Calculated properties

LDA predicts that KBaTi2O6 in P4/mmm (biaxial ε∥ = +1.6%, (001) plane) has a density of states within about 0.2 eV of the Fermi level of 0.493 states/eV per atom, an energy relative to the unstrained cell of 6.208 meV/atom and a mean in-plane stress, positive in tension of 5.341 GPa.